{"formula": "wolframite-type gallium tantalate", "case": "point defect Ti(Ta)", "xc": "HSE06", "remark": "further charges may be stable", "transition level ε(+3/+1) measured from the VBM [eV]": 0.89, "transition level ε(+3/+1) measured down from the CBM [eV]": 4.30, "transition level ε(+1/-1) measured from the VBM [eV]": 1.07, "transition level ε(+1/-1) measured down from the CBM [eV]": 4.11, "transition level ε(-1/-2) measured from the VBM [eV]": 4.74, "transition level ε(-1/-2) measured down from the CBM [eV]": 0.45}
{"formula": "wadsleyite (magnesium orthosilicate)", "case": "point defect Hᵢ", "xc": "r2SCAN with HSE06 band edges", "transition level ε(+1/-1) measured from the VBM [eV]": 4.62, "transition level ε(+1/-1) measured down from the CBM [eV]": 2.01}
{"formula": "MgHg2S3", "sg": "Cmc21", "case": "S vacancy, site 8b at 0.16 0.33 0.88", "xc": "r2SCAN+rVV10 with HSE06 band edges", "transition level ε(+2/0) measured from the VBM [eV]": 0.91, "transition level ε(+2/0) measured down from the CBM [eV]": 0.84}
{"formula": "quartz-type boron arsenate", "sg": "P3₁21, no. 152", "case": "point defect As(B)", "xc": "HSE06", "remark": "further charges may be stable", "transition level ε(+2/0) measured from the VBM [eV]": 2.90, "transition level ε(+2/0) measured down from the CBM [eV]": 3.66}